Simulation summary

| compound | system | theory | remark | ε(+6/+4) − E_VBM, a-InGa3Zn2O8 [eV] |
|---|---|---|---|---|
| oxygen-vacancy–sulfur complex near the interface of an amorphous HfO2 film on amorphous InGa3Zn2O8 | 0.2 Å from interface 1 on the amorphous HfO2 side | DFT (r2SCAN) | one site in one model; the glass itself may hold the carrier; the passivant doesn't stay bonded at the defect; the defect moves or rebonds away from this site; includes a wider rearrangement of the stack; an unsure charge correction; the same calculation in HSE06 missed its lab check | 1.57 |